* Mg<sub>2</sub>Ni<sub>3</sub>As [No. 166]: MACE-MPA-0 (machine-learned potential) elastic stiffness coefficient c<sub>44</sub> 46.34 GPa, VRH Poisson's ratio 0.294, longitudinal acoustic velocity (polycrystalline average) 5.519 km/s, transverse elastic wave velocity in the polycrystal 2.982 km/s, Debye temperature from elastic wave velocities 413.2 K
* HfTi<sub>2</sub>Al<sub>4</sub> [No. 139]: PET-OMAD-S (machine-learned potential) elastic stiffness coefficient c<sub>44</sub> 65.71 GPa, VRH Poisson's ratio 0.242, longitudinal acoustic velocity (polycrystalline average) 5.905 km/s, transverse elastic wave velocity in the polycrystal 3.446 km/s, Debye temperature from elastic wave velocities 445.1 K
* LiBa2AgSb2 [P-6m2]: PET-MAD-S 1.6 (machine-learned potential) elastic stiffness coefficient c<sub>44</sub> 27.13 GPa, VRH Poisson's ratio 0.201, longitudinal acoustic velocity (polycrystalline average) 3.650 km/s, transverse elastic wave velocity in the polycrystal 2.233 km/s, Debye temperature from elastic wave velocities 231.7 K
* SrLa<sub>2</sub>ZrO<sub>6</sub> [No. 146]: SevenNet-l3i5 (machine-learned potential) elastic stiffness coefficient c<sub>44</sub> 41.93 GPa, VRH Poisson's ratio 0.312, longitudinal acoustic velocity (polycrystalline average) 5.351 km/s, transverse elastic wave velocity in the polycrystal 2.798 km/s, Debye temperature from elastic wave velocities 366.4 K
* SrCaSe6 [P-4]: PET-OMat-S (machine-learned potential) elastic stiffness coefficient c<sub>44</sub> 16.69 GPa, VRH Poisson's ratio 0.282, longitudinal acoustic velocity (polycrystalline average) 3.551 km/s, transverse elastic wave velocity in the polycrystal 1.957 km/s, Debye temperature from elastic wave velocities 220.6 K
* Sr2SH2 [I4/mmm]: PET-MAD-S 1.6 (machine-learned potential) elastic stiffness coefficient c<sub>44</sub> 16.71 GPa, VRH Poisson's ratio 0.257, longitudinal acoustic velocity (polycrystalline average) 4.830 km/s, transverse elastic wave velocity in the polycrystal 2.761 km/s, Debye temperature from elastic wave velocities 343.2 K
* NbW3 [P4/mmm]: PET-MAD-S 1.6 (machine-learned potential) elastic stiffness coefficient c<sub>44</sub> 101.3 GPa, VRH Poisson's ratio 0.281, longitudinal acoustic velocity (polycrystalline average) 4.555 km/s, transverse elastic wave velocity in the polycrystal 2.512 km/s, Debye temperature from elastic wave velocities 327.8 K
* Ga<sub>5</sub>NP<sub>3</sub>As [No. 160]: MACE-MPA-0 (machine-learned potential) elastic stiffness coefficient c<sub>44</sub> 34.39 GPa, VRH Poisson's ratio 0.311, calculated Vickers hardness (empirical relation) 5.153 GPa, longitudinal acoustic velocity (polycrystalline average) 5.249 km/s, transverse elastic wave velocity in the polycrystal 2.748 km/s, Debye temperature from elastic wave velocities 340.0 K
* LiNaHgF<sub>6</sub> [No. 149]: SevenNet-0 (machine-learned potential) (remark: doubtful: it relaxed to a cell whose proportions differ from the given one's by over 8%) elastic stiffness coefficient c<sub>44</sub> 6.53 GPa, VRH Poisson's ratio 0.385, longitudinal acoustic velocity (polycrystalline average) 3.044 km/s, transverse elastic wave velocity in the polycrystal 1.318 km/s, Debye temperature from elastic wave velocities 187.2 K
* Fe<sub>3</sub>CoMn<sub>2</sub> [No. 123]: MACE-MPA-0 (machine-learned potential) elastic stiffness coefficient c<sub>44</sub> 124.6 GPa, VRH Poisson's ratio 0.246, longitudinal acoustic velocity (polycrystalline average) 5.010 km/s, transverse elastic wave velocity in the polycrystal 2.907 km/s, Debye temperature from elastic wave velocities 430.3 K
* ZnTl<sub>2</sub> [No. 140]: PET-OMat-S (machine-learned potential) elastic stiffness coefficient c<sub>44</sub> 9.03 GPa, VRH Poisson's ratio 0.359, longitudinal acoustic velocity (polycrystalline average) 2.057 km/s, transverse elastic wave velocity in the polycrystal 0.964 km/s, Debye temperature from elastic wave velocities 109.0 K
* InGa<sub>5</sub>Al<sub>2</sub>P<sub>8</sub> [No. 160]: PET-OMAD-S (machine-learned potential) elastic stiffness coefficient c<sub>44</sub> 36.15 GPa, VRH Poisson's ratio 0.272, calculated Vickers hardness (empirical relation) 6.270 GPa, longitudinal acoustic velocity (polycrystalline average) 5.896 km/s, transverse elastic wave velocity in the polycrystal 3.301 km/s, Debye temperature from elastic wave velocities 397.5 K
* Be<sub>2</sub>SSe [No. 122]: PET-OMAD-S (machine-learned potential) elastic stiffness coefficient c<sub>44</sub> 71.93 GPa, VRH Poisson's ratio 0.223, longitudinal acoustic velocity (polycrystalline average) 6.789 km/s, transverse elastic wave velocity in the polycrystal 4.052 km/s, Debye temperature from elastic wave velocities 535.9 K
* Cs<sub>2</sub>AuI [No. 225]: DFT-PBEsol elastic stiffness coefficient c<sub>44</sub> 6.93 GPa, VRH Poisson's ratio 0.273, longitudinal acoustic velocity (polycrystalline average) 1.978 km/s, transverse elastic wave velocity in the polycrystal 1.105 km/s, Debye temperature from elastic wave velocities 105.7 K
* Tl2GeCl5Br [I4mm]: PET-OMAD-S (machine-learned potential) elastic stiffness coefficient c<sub>44</sub> 10.72 GPa, maximum zone-centre vibrational frequency of the computational cell 300.9 cm⁻¹, VRH Poisson's ratio 0.302, longitudinal acoustic velocity (polycrystalline average) 2.365 km/s, transverse elastic wave velocity in the polycrystal 1.259 km/s, Debye temperature from elastic wave velocities 141.5 K
* Ni<sub>5</sub>SiAs [No. 123]: SevenNet-l3i5 (machine-learned potential) elastic stiffness coefficient c<sub>44</sub> 80.35 GPa, VRH Poisson's ratio 0.351, longitudinal acoustic velocity (polycrystalline average) 5.629 km/s, transverse elastic wave velocity in the polycrystal 2.699 km/s, Debye temperature from elastic wave velocities 394.4 K
* Rb2PoCl6 [Fm-3m]: DFT (LDA) elastic stiffness coefficient c<sub>44</sub> 12.20 GPa, VRH Poisson's ratio 0.317, longitudinal acoustic velocity (polycrystalline average) 3.066 km/s, transverse elastic wave velocity in the polycrystal 1.587 km/s, Debye temperature from elastic wave velocities 174.9 K
* HfTi2SiC4 [P3m1]: PET-OMat-S+D3(BJ) (machine-learned potential) elastic stiffness coefficient c<sub>44</sub> 36.62 GPa, VRH Poisson's ratio 0.380, longitudinal acoustic velocity (polycrystalline average) 6.219 km/s, transverse elastic wave velocity in the polycrystal 2.736 km/s, Debye temperature from elastic wave velocities 392.4 K
* Cs<sub>2</sub>HgGeCl<sub>6</sub> [No. 225]: DFT-PBEsol elastic stiffness coefficient c<sub>44</sub> 10.77 GPa, VRH Poisson's ratio 0.334, longitudinal acoustic velocity (polycrystalline average) 3.373 km/s, transverse elastic wave velocity in the polycrystal 1.682 km/s, Debye temperature from elastic wave velocities 183.3 K
* Ta<sub>4</sub>Cr<sub>3</sub> [No. 139]: MACE-MPA-0 (machine-learned potential) elastic stiffness coefficient c<sub>44</sub> 68.34 GPa, VRH Poisson's ratio 0.336, longitudinal acoustic velocity (polycrystalline average) 5.148 km/s, transverse elastic wave velocity in the polycrystal 2.556 km/s, Debye temperature from elastic wave velocities 343.1 K
* Pt<sub>6</sub>Ge<sub>2</sub>Si [No. 189]: MACE-MPA-0 (machine-learned potential) elastic stiffness coefficient c<sub>44</sub> 42.53 GPa, VRH Poisson's ratio 0.423, longitudinal acoustic velocity (polycrystalline average) 3.897 km/s, transverse elastic wave velocity in the polycrystal 1.423 km/s, Debye temperature from elastic wave velocities 193.5 K
* InAl<sub>3</sub>Sb<sub>3</sub>As [No. 160]: PET-OMat-S (machine-learned potential) elastic stiffness coefficient c<sub>44</sub> 23.13 GPa, VRH Poisson's ratio 0.273, calculated Vickers hardness (empirical relation) 3.846 GPa, longitudinal acoustic velocity (polycrystalline average) 4.304 km/s, transverse elastic wave velocity in the polycrystal 2.404 km/s, Debye temperature from elastic wave velocities 256.6 K
* Sc<sub>4</sub>RuCo [No. 97]: PET-OMat-S (machine-learned potential) elastic stiffness coefficient c<sub>44</sub> 9.99 GPa, VRH Poisson's ratio 0.388, longitudinal acoustic velocity (polycrystalline average) 4.858 km/s, transverse elastic wave velocity in the polycrystal 2.079 km/s, Debye temperature from elastic wave velocities 260.3 K
* Ba<sub>2</sub>AgAs [No. 166]: PET-MAD-S 1.6 (machine-learned potential) elastic stiffness coefficient c<sub>44</sub> 16.95 GPa, VRH Poisson's ratio 0.280, longitudinal acoustic velocity (polycrystalline average) 2.971 km/s, transverse elastic wave velocity in the polycrystal 1.643 km/s, Debye temperature from elastic wave velocities 160.7 K